Computed values

We ran r2SCAN on r2SCAN+rVV10 geometries on reacted EtCOOH (inserted into a surface Si-Si bond) on Si(100)-(2×1), with one Cl on each dimer atom (coverage 0.85 per nm²) (remark: other products may be lower) and found that its adsorption-induced vacuum level shift ΔE_vac (relative to the surface without adsorbate) is -0.60 eV.
We ran r2SCAN on r2SCAN+rVV10 geometries on intact adsorbed SiMe3(OMe) on amorphous Al₂O₃ bearing 7.2 OH groups per square nanometer (coverage = 0.90/nm2) (remark: one small patch, and a learned potential made the glass; the surface is metastable, as it has a lower form) and found that its adsorption-induced vacuum level shift ΔE_vac (relative to the surface without adsorbate) is -0.77 eV.
When intact adsorbed HexSH on monoclinic HfO₂(1̄11) hydroxylated to 2.3 bridged and 2.3 terminal OH groups/nm² (coverage = 0.76/nm2) is calculated with r2SCAN on r2SCAN+rVV10 geometries, the adsorption-induced vacuum level shift ΔE_vac (relative to the surface without adsorbate) is -0.46 eV.
When the adsorbed product of the step Hf-O-H* + Sn(NMe2)4 → Hf-O-Sn(NMe2)3* + HNMe2 (earlier: HfCl4 binds at O-H and loses Cl as HCl, then H2O replaces the grafted group's Cl with OH, releasing HCl (three times)) on (101) surface of α-cristobalite SiO₂ with a single-silanol density of 4.9 nm⁻² (coverage = 0.61/nm2) is calculated with r2SCAN on r2SCAN+rVV10 geometries (remark: the product may have lower forms), the adsorption-induced vacuum level shift ΔE_vac (relative to the surface without adsorbate) is -0.89 eV.
When reacted AlEt3 (split into C4H10Al (on Ge) and C2H5 (on Si)) on Si₀.₅Ge₀.₅(100)-2×1 with 1 ML of H (one on every dimer atom) (coverage = 0.82/nm2) is calculated with r2SCAN on r2SCAN+rVV10 geometries (remark: one random arrangement of the alloy; other products may be lower), the adsorption-induced vacuum level shift ΔE_vac (relative to the surface without adsorbate) is -0.41 eV.
When adsorbed atomic O on β-Si₃N₄ (0001) facet functionalized with NH₂ at 6.0/nm² and NH at 6.0/nm² (coverage = 0.67/nm2) is calculated with r2SCAN on r2SCAN+rVV10 geometries (remark: at best metastable, as a reacted form is lower), the adsorption-induced vacuum level shift ΔE_vac (relative to the surface without adsorbate) is 0.36 eV.
We ran r2SCAN on r2SCAN+rVV10 geometries on the adsorbed product of the step Hf(NMe2)4 → Hf(NMe2)3* + NMe2* on clean InP(110) surface (coverage = 0.68/nm2) (remark: the product may have lower forms) and found that its adsorption-induced vacuum level shift ΔE_vac (relative to the surface without adsorbate) is -0.96 eV.
We ran r2SCAN on r2SCAN+rVV10 geometries on intact adsorbed SiMe3(NHSiMe3) on ZrO₂(1̄11) (monoclinic, clean surface) (coverage = 0.75/nm2) (remark: at best metastable, as a reacted form is lower) and found that its adsorption-induced vacuum level shift ΔE_vac (relative to the surface without adsorbate) is -0.75 eV.
When the adsorbed product of the step HfCl4 → HfCl3* + Cl* on bare SnO₂ rutile (110) surface (coverage = 0.78/nm2) is calculated with r2SCAN on r2SCAN+rVV10 geometries (remark: the product may have lower forms), the adsorption-induced vacuum level shift ΔE_vac (relative to the surface without adsorbate) is 0.10 eV.
We ran r2SCAN on r2SCAN+rVV10 geometries on the adsorbed product of the step O-H* + Ti(NMe2)4 → O-Ti(NMe2)3* + HNMe2 on amorphous Ta₂O₅ bearing 4.7 OH groups per square nanometer (coverage = 0.79/nm2) (remark: one small patch, and a learned potential made the glass; the surface is metastable, as it has a lower form; the product may have lower forms) and found that its adsorption-induced vacuum level shift ΔE_vac (relative to the surface without adsorbate) is -0.24 eV.
When reacted O2 (split into 2 × OH (with H from the slab, on Si)) on H-terminated 4H-SiC(0001) (one H per surface Si) (coverage = 1.02/nm2) is calculated with r2SCAN on r2SCAN+rVV10 geometries (remark: other products may be lower), the adsorption-induced vacuum level shift ΔE_vac (relative to the surface without adsorbate) is -0.15 eV.
When intact adsorbed NH3 on clean MgO(100) surface (coverage = 0.71/nm2) is calculated with r2SCAN on r2SCAN+rVV10 geometries, the adsorption-induced vacuum level shift ΔE_vac (relative to the surface without adsorbate) is -0.49 eV.